{"formula": "triclinic Rb3Cr3Se2S4", "sg": "P1", "xc": "DFT (PBEsol)", "magnetic moment per atom [μ_B/atom]": 0.8}